At the HSE06 ΔSCF on r2SCAN geometries level, an O atom (of a hydroxyl; neighbours Ga at 1.93 Å (which has 4 O), In at 2.35 Å (6 O); H at 0.975 Å; 0.97 Å from the defect) at interstitial H (charge +1; as a hydroxyl; nearest metals Ga at 2.4 Å, In at 2.6 Å, In at 2.8 Å, Zn at 2.9 Å and Ga at 3.1 Å) in amorphous InGaZnO4 cooled from the melt at 270 K/ps (remark: a learned potential made the glass; without the cell's charged background, about 0.2 eV higher per unit of positive charge) shows a core-electron binding energy shift ΔCEBE of O 1s from the O mean in the defect-free film of 1.96 eV.
According to PBEsol, wurtzite-structure GaN containing 16.7 at.% calcium and 8.33 at.% tantalum relative to total cations (zero stress, one Ga36Ca8Ta4N48 SQS supercell, best unconstrained minimum-energy path found for switching 48 f.u.) (remark: not checked against measurements) has a ΔEsw (switching barrier) of 78.0 meV per formula unit.
At the DD-PBE0 on HSE06 geometries level, Mg substituting for Si next to O substituting for N (Mg_Si–O_N) in β-silicon nitride (charge 0, spin 1/2, on the N site with 3 Si at a mean 1.74 Å, about C1 symmetry, nucleus: Si with 4 N at 1.73 to 1.74 Å, 3.34 Å from the atom with the most spin) (remark: the isotropic part lacks core polarization) shows an A_iso(²⁹Si) of 3.93 MHz and an anisotropic HF interaction constant b for ²⁹Si (defined by A∥ = a + 2b) of -0.49 MHz.
At the HSE06 on r2SCAN geometries level, a Zn atom (bonded to 4 O; 3.31 Å from the defect) at an O vacancy (charge 0; the missing O was bonded to 2 In and 2 Zn; nearest metals In at 1.4 Å, Zn at 2.1 Å, In at 2.7 Å, Zn at 3.2 Å and Zn at 3.3 Å) in amorphous ternary oxide containing indium and zinc in a mole ratio of 1 to 3 (remark: such values missed their lab check; a learned potential made the glass; includes a lasting rearrangement of the glass; the sign means little, as η is near 1) shows a ⁶⁷Zn NQCC (C_Q) of -16.6 MHz.
According to ωB97M-V//ωB97X-D3(BJ), gaseous tBuF (name: tert-butyl fluoride) has a vertical ionisation energy (VIE) of 11.46 eV and an adiabatic ionisation energy of 10.38 eV.
According to scalar-relativistic MP2, the isolated neutral Li–Co diatomic system (lowest state found, classical two-body scattering using the repulsive portion of V(R), COM collision energy) (remark: not checked against measurements; less sure, as one determinant describes the pair poorly) has a MTCS at 100 eV of 1.41 Å², a MTCS at 300 eV of 0.721 Å², a MTCS at 1000 eV of 0.298 Å² and a MTCS at 3000 eV of 0.114 Å².
At the rev-vdW-DF2 level, an ordered monolayer of the sulfonic acid C12H26O3S (R-SO3H → RSO3* + ½ H2, R = dodecyl) on bare TiN(100) surface (2-molecule cell, 3.2 molecules/nm²) shows a number of tail bonds in the gauche conformation of 0 per cell, a mean number of adsorbate–substrate bonds of 2 per molecule and an average distance from the adsorbate's O to the surface Ti atoms it is bonded to of 2.10 Å.
At the r2SCAN ΔSCF level, a hydroxyl's O at interstitial H (charge -1; with two electrons trapped on metals) in amorphous In2O3 (remark: a learned potential made the glass; without the cell's charged background, about 0.2 eV higher per unit of positive charge; most sites may ionize in a larger cell; some sites aren't minima in HSE06; most sites include a lasting rearrangement of the glass; most sites are probably less stable than at charge +1) shows an average O 1s binding energy shift of 16 sites with respect to the O average in the defect-free film of 1.31 eV, an Eb(O 1s, lowest of 16 sites) − Eb(O 1s, defect-free film mean) of 0.92 eV and a highest of 16 site-resolved oxygen 1s binding-energy shifts, with the oxygen mean in the defect-free film taken as zero of 1.76 eV.
According to ωB97M-V/C-PCM//B3LYP-D4, Si(NH2)(NHSiH3)3 + H2SO4 → NH3 + Si(NHSiH3)3(OS(O)2(OH)) in aqueous solution (undissociated species, c = 1 mol/L, pure H2O as implicit solvent only) (remark: checked against only a few measurements) has a Gibbs free energy of reaction at 25 °C of -69.5 kJ/mol.
At the ωB97M-V/SMD//B3LYP-D4 with 12 explicit outer waters and a learned potential's vibrations level, the aqueous conversion of C8H5O4⁻ (singlet, protonated at carboxyl O) to C8H5O4⁻ (singlet, closed by a hydrogen bond from an acidic OH to another of its oxygens, protonated at carboxyl O) (ligand, in any protonation state: phthalate) (remark: not checked against measurements; unsure by about 10 kJ/mol) shows a standard Gibbs energy difference (products − reactants) at 25 °C of 2.0 kJ/mol.
According to ωB97M-V with measured sublimation enthalpies, the reaction Ru(C2H5)Cp(CO)2(g) + 2 CH3OH(g) → Ru(s) + 7/2 C2H4(g) + 2 HCHO(g) + 2 CO(g) (remark: this method missed its lab check) has an enthalpy of reaction at 298 K of 3.40 eV.
According to PBEsol on r2SCAN+rVV10 geometries, a free-standing (-111) film of 8 cation layers cut from monoclinic (P21/c) Hf0.5Zr0.5O2 (Hf and Zr in alternate planes, with 4 × (O replaced by 2 F) on each face per 44 Å² cell) (remark: not checked against measurements) has a surface energy γ (mean of both faces, relative to the crystal and free HF and H2O at 0 K) of -0.95 J m⁻², a total energy referenced to the monoclinic (P21/c) bulk crystal and isolated HF and H2O at T = 0 K of -163.0 meV per cation, a ΔE per O → 2 F exchange vs. the bare slab (HF in, H2O out, negative if favorable) of -1.424 eV and an abs. face-to-face vacuum-level offset of 0.27 eV.
At the r2SCAN+SOC + Boltzmann transport level, AgAuZn2 (Fm-3m) (remark: the same calculation in r2SCAN missed its lab check) shows a phonon contribution to the electrical resistivity at 295 K of 7.11 μΩ cm, a phonon contribution to the electrical resistivity at 373 K of 9.03 μΩ cm and a phonon contribution to the electrical resistivity at 673 K of 16.4 μΩ cm.
According to r2SCAN+rVV10, Hf0.5Zr0.5O2 in the antipolar Pbca structure with a cation-site Si doping level of 12.5% (unstressed, disorder represented by a single Hf14Zr14Si4O64 quasirandom cell) has a mean Bader net atomic charge on silicon of 3.29 e, a mean Bader net atomic charge on hafnium of 2.73 e, a mean Bader net atomic charge on zirconium of 2.68 e and a mean Bader net atomic charge on oxygen of -1.39 e.
According to HSE06 on r2SCAN geometries, an O atom (bonded to 1 In and 2 Ga; 2.81 Å from the defect) at interstitial H (charge +1; as a hydroxyl; nearest metals Ga at 2.5 Å, In at 2.7 Å, Ga at 2.8 Å, In at 3.1 Å and Ga at 3.2 Å) in amorphous In-Ga-Zn oxide (In:Ga:Zn = 1:4:1) (remark: such values missed their lab check; a learned potential made the glass) has a ¹⁷O quadrupolar coupling constant C_Q of 6.29 MHz.
At the scalar-relativistic LDA level, the isolated neutral Si–Bi diatomic system (lowest state found, E(AB) − E(A) − E(B)) (remark: not checked against measurements; lacks spin-orbit coupling, which matters here) shows an interaction energy at a separation of 1 Å of 141.6 eV, an interaction energy at a separation of 1.1 Å of 91.63 eV, an interaction energy at a separation of 1.2 Å of 60.10 eV, an interaction energy at a separation of 1.3 Å of 39.41 eV, an interaction energy at a separation of 1.4 Å of 25.39 eV and an interaction energy at a separation of 1.5 Å of 15.72 eV.